compound & space group & method & remark & result & lab value \\
\hline
tetragonal Ni4Ca3B4N3 & I4/mmm, no. 139 & r2SCAN & metallic, and in good metals electrons carry most of the heat & B/G 1.82; speed of sound (longitudinal) 7.49 km s⁻¹; sound velocity v_T (shear mode) 4.22 km s⁻¹; average sound velocity 4.69 km s⁻¹; Debye temperature 626 K; minimum lattice thermal conductivity 1.8 W/m-K & - \\
monoclinic La5BaTe6 & C2/m, no. 12 & r²SCAN+rVV10 & - & bulk modulus 55 GPa & - \\
orthorhombic Ag2SrGeSe4 & I222, no. 23 & r²SCAN+SOC & - & valence-band spin splitting Δ_v 0.00 meV; valence-band spin-splitting coefficient α 0.09 eV Å; spin splitting of the conduction band 0.00 meV; conduction-band spin-splitting constant α 0.07 eV Å & - \\
tetragonal Au4PdNb5 & P4/mmm, no. 123 & r2SCAN & - & reflectance at a wavelength of 450 nm 50 %; reflectance at a wavelength of 550 nm 57 %; reflectance at a wavelength of 633 nm 61 %; reflectance at a wavelength of 650 nm 62 % & - \\
cubic Mo4HfSc & F-43m, no. 216 & r2SCAN & metallic, and in good metals electrons carry most of the heat & Wiedemann–Franz estimate of κ_e at room temperature 40 W/m-K; B/G 3.02; speed of sound (longitudinal) 5.36 km s⁻¹; sound velocity v_T (shear mode) 2.57 km s⁻¹; average sound velocity 2.89 km s⁻¹; Debye temperature 328 K; minimum lattice thermal conductivity 0.85 W/m-K & - \\
NbV2S6 & C2/m & r²SCAN+rVV10 & - & avg. Bader vol. (Nb) 11.7 Å3; avg. Bader vol. (V) 8.9 Å3; avg. Bader vol. (S) 23.6 Å3 & - \\
monoclinic IrCs5O6 & C2/m, no. 12 & r2SCAN & - & plasma energy ħω_p 0.77 eV; RMS Fermi velocity 1.02 ×10⁵ m/s; bulk resistivity × electron mean free path 97.6 ×10⁻¹⁶ Ω m²; smallest principal plasma frequency 0.37 eV; largest principal plasma frequency 1.14 eV; ρλ product along the best axis 50.6 ×10⁻¹⁶ Ω m² & - \\
orthorhombic O & Fmmm, no. 69 & r²SCAN+rVV10 & - & E_hull 0.0 meV/atom; cohesive energy 2.94 eV per atom; theoretical density 1.94 g/cc & O2 (solid, Pm-3n): cohesive energy 2.6 eV per atom (at melting point, not 0 K), density 1.359 g/cm³ (54.36 K, solid at melting point) \\
La2Pt4Zn3Ge & P-4m2 & r2SCAN & - & spectral width of the hyperbolic regime 0.00 eV; mean interband ε″ (800–2500 nm) 34 & - \\
monoclinic C8H12N2O6 & P2_1/c, no. 14 & r²SCAN+rVV10 & - & electron density-of-states effective mass 5.5 m0; conduction-band effective DOS at room temperature 3.2e+20 cm⁻³; energy of the next conduction band above the lowest one 0.00 eV; effective mass of a hole (m*_h) 7.9 m0; density of states effective mass of holes 11 m0; effective density of states for holes at room temperature 9.7e+20 cm⁻³ & - \\
hexagonal ZnNi3B & P6_3/mmc, no. 194 & r2SCAN & - & Ni–B nearest-neighbor distance 1.94 Å; Ni–Zn nearest-neighbor distance 2.57 Å & - \\
trigonal Y2LaTe3 & P-3m1, no. 164 & r²SCAN+rVV10 & - & computed band gap in the presence of spin-orbit coupling 0.00 eV & - \\